1. bare, unpassivated (0001) surface of the α polymorph of Al$_2$O$_3$, Cl atom (bonded to Zr, and to Al of the surface; Cl-Zr 2.62 Å, Cl-surface Al 2.27 Å; one of 2 alike) of intact adsorbed ZrCl4, coverage 0.73 × 10¹⁴ cm⁻²: r²SCAN ΔSCF on r²SCAN+rVV10 geometries (remark: not checked against measurements) Cl 2p3/2 CLS vs. Zr-bonded Cl in gas-phase ZrCl$_4$ -1.41 eV, Cl 2p3/2 CLS in the initial-state approximation, relative to Cl bonded to Zr in isolated ZrCl$_4$ molecules -0.62 eV, Cl 2p3/2 BE shift due to final-state effects, referenced to Cl bound to Zr in ZrCl$_4$ vapor -0.79 eV
2. Mo(110)-(2×1) with 0.5 ML of O in threefold hollow sites, Cl atom (in Cl3MoO; bonded to Mo, and to Mo of the surface; one of 2 alike) of reacted MoOCl4 (split into Cl3MoO (on Mo and O) and Cl (on Mo)), coverage 0.89 × 10¹⁴ cm⁻²: RPBE ΔSCF on r²SCAN+rVV10 geometries (remark: not checked against measurements; other products may be lower) Cl 2p3/2 binding energy shift relative to Cl bonded to Mo in gas-phase MoOCl$_4$ (work function of the adsorbate-free surface added) -2.13 eV
3. amorphous SiO$_2$ bearing 4.1 silicon-bound CH$_3$ groups per square nanometer, Cl atom (bonded to Zr; Cl-Zr 2.41 Å; one of 2 alike) of intact adsorbed ZrCl4, coverage 0.69 × 10¹⁴ cm⁻²: HSE06 ΔSCF on r²SCAN+rVV10 geometries (remark: not checked against measurements; one small patch, and a learned potential made the glass; at best metastable, as a reacted form is lower) Cl 2p3/2 CLS vs. Zr-bonded Cl in gas-phase ZrCl$_4$ -2.83 eV
4. Ru(0001) slab with an ordered (2×2) overlayer of O adatoms in threefold hcp positions (¼ monolayer), Cl atom (bonded to Zr, and to Ru of the surface; one of 2 alike) of intact adsorbed ZrCl4, coverage 0.99 × 10¹⁴ cm⁻²: PBEsol ΔSCF on r²SCAN+rVV10 geometries (remark: not checked against measurements) Cl 2p3/2 binding energy shift relative to Cl bonded to Zr in gas-phase ZrCl$_4$ (work function of the adsorbate-free surface added) -2.17 eV
5. F/Si(100)-(2×1) (1 ML, one F per dimer atom), Cl atom (in Cl2HSi; bonded to Si; one of 2 alike) of reacted SiHCl3 (split into Cl2FHSi (with F from the slab, with no bond to the surface) and Cl (on Si)), coverage 0.85 × 10¹⁴ cm⁻²: HSE06 ΔSCF on r²SCAN+rVV10 geometries (remark: not checked against measurements; other products may be lower) Cl 2p3/2 CLS vs. Si-bonded Cl in gas-phase SiHCl$_3$ -0.70 eV
6. ($\bar{1}$11)-oriented monoclinic HfO$_2$ after surface hydroxylation (2.3 × 10¹⁴ terminal and 2.3 × 10¹⁴ bridging OH groups/cm²), Cl atom (bonded to Hf, and to Hf of the surface; accepting an H bond from O; one of 2 alike) of intact adsorbed HfCl4, coverage 0.76 × 10¹⁴ cm⁻²: PBEsol ΔSCF on r²SCAN+rVV10 geometries (remark: not checked against measurements; partly dissociated, with a bond stretched by over 18%; at best metastable, as a reacted form is lower; a bond of the surface opens) Cl 2p3/2 CLS vs. Hf-bonded Cl in gas-phase HfCl$_4$ -2.39 eV
7. clean Ir(111) surface, Cl atom (in Cl5W; bonded to W) of reacted WCl6 (split into Cl5W (on Ir) and Cl (on Ir)), coverage 0.98 × 10¹⁴ cm⁻²: r²SCAN ΔSCF on r²SCAN+rVV10 geometries (remark: not checked against measurements; other products may be lower; a charge-transfer final state, so the main line may lie higher) Cl 2p3/2 binding energy shift relative to Cl bonded to W in gas-phase WCl$_6$ (work function of the adsorbate-free surface added) -2.47 eV, final-state component ΔE$_{final}$ of the Cl 2p3/2 shift from Cl bonded to W in WCl$_6$ gas, after addition of the work function of the surface without adsorbate -1.83 eV
8. pristine NiSi(010) in the Pnma setting with b as the smallest lattice parameter, Cl atom (in Cl4Mo; bonded to Mo, and to Ni of the surface) of reacted MoCl5 (split into Cl4Mo (on Ni and Si) and Cl (on Si)), coverage 0.89 × 10¹⁴ cm⁻²: r²SCAN ΔSCF on r²SCAN+rVV10 geometries (remark: not checked against measurements; the thin slab distorts; the surface is metastable, as it has a lower form; other products may be lower) Cl 2p3/2 binding energy shift relative to Cl bonded to H in gas-phase HCl (work function of the adsorbate-free surface added) -4.31 eV, Cl 2p3/2 XPS shift due to initial-state effects, relative to H-bound Cl in HCl vapor, after adding the work function of the surface without adsorbate -0.37 eV, final-state component ΔE$_{final}$ of the Cl 2p3/2 shift from Cl bonded to H in HCl gas, after addition of the work function of the surface without adsorbate -3.94 eV